According to GGA-PBEsol, monoclinic Ag2SSeTl2 in P2_1/m (2/2 superlattice) has a volume of 23 Å³/atom.